DFT results

## fcc Cu, (001) in-plane biaxial strain of +2.25%
PBEsol results
phonon-limited resistivity at 300 K: 1.7 μΩ cm
measured: unstrained Cu (Fm-3m): resistivity 1.72 μΩ cm (OFHC copper)